Task: estimate the SOGGA result for TiZn2Si [No. 123].
Answer: formation energy per atom -0.4 eV atom⁻¹

Q: What does HSE12s give for NbW6 [R-3m]?
A: The computed band gap is 0.0 eV.

Task: estimate the DFT (r2SCAN) result for PtCu3 [No. 139].
Answer: mean atomic volume 13 Å3/atom

Q: What does TASK give for KHgInBr6 [No. 149]?
A: The electron effective mass m* is 1.05 m₀.

Q: What does WC give for Pt2GeSi [Cm]?
A: The density of states N(E) averaged over approximately EF ± 0.2 eV is 0.319 states/eV per atom.

Q: What does PET-OMat-S+D3(BJ) (machine-learned potential) give for delafossite AgInO2 [R-3m] (-3% uniaxial strain along [11-20], other dimensions held)?
A: The total energy per atom referenced to zero strain is 7.092 meV atom⁻¹ and the σ_uniaxial (tensile > 0) is -5.191 GPa.

Q: What does DFT-PBEsol give for BaHfSb2O8 [No. 164]?
A: The formation energy per atom is -2.1 eV atom⁻¹.

Task: estimate the DFT (r2SCAN) result for Ti3ReNi2 [No. 123] (uniaxially strained by -3% along [100]) (remark: doubtful).
Answer: total energy per atom referenced to zero strain 7.908 meV atom⁻¹

Task: estimate the SevenNet-l3i5 (machine-learned potential) result for SrBi2HfO6 [R3] (at 6 GPa).
Answer: mean atomic volume 15 Å3/atom

Task: estimate the PET-MAD-S 1.6 (machine-learned potential) result for Ti3TaSn2 [No. 164].
Answer: Voigt–Reuss–Hill shear modulus 62.34 GPa, Hill Young's modulus EH 161.5 GPa, elastic stiffness c11 228.6 GPa, elastic stiffness c12 108.7 GPa, elastic stiffness c13 58.64 GPa and elastic stiffness c33 275.6 GPa

Q: What does r²SCAN+D3(BJ)-ATM give for HfPd2 [I4/mmm]?
A: The mean atomic volume is 17 Å3/atom.

Task: estimate the PBEsol+DMFT result for L12 NiPt3 [No. 221].
Answer: maximum PM-phase persistent d-shell moment 0.497 μB, largest instantaneous d-electron local moment 1.075 μB and quasiparticle mass renormalization 1.768

Q: What does r²SCAN+SOC give for MoSiGe [No. 153]?
A: The mean atomic volume is 14 Å3/atom.

Task: estimate the rVV10 result for Sn6SSeTe4 [No. 156].
Answer: mean atomic volume 32 Å3/atom

Q: What does MACE-MPA-0+D3(BJ) (machine-learned potential) give for CsI2 [C2/m] (+2.25% shear strain between [010] and [100])?
A: The total energy per atom referenced to zero strain is 0.161 meV atom⁻¹ and the tangential stress is 0.043 GPa.

Task: estimate the DFT-PBEsol result for KLiBe2P2 [C2/m].
Answer: highest phonon frequency at q = 0 for the cell used in the calculation 648.2 cm^-1